DFT results

[r²SCAN+rVV10 with HSE06 band edges] α-V3S(110) deposited on rhombohedral CuInO2(01-12) (remark: this method failed a lab check: a barrier's change between two metals on one substrate): ΦBn = 0.23 eV, ΦBp = 1.46 eV
[r²SCAN+rVV10 with HSE06 band edges] Al(111) on top of Hf-terminated SrHfO3(010) (orthorhombic perovskite type): ΦBn = 1.96 eV
[r²SCAN with HSE06 band edges] Ni3Si contact on Si(111), with segregated Pt (remark: this method failed its lab check): ΦBn = 0.67 eV, ΦBp = 0.45 eV
[r²SCAN+rVV10 with HSE06 band edges] hexagonal Co(0001) deposited on cubic SrCl2(111) (remark: this method failed a lab check: a barrier's change between two metals on one substrate): ΦBn = 2.54 eV, ΦBp = 4.11 eV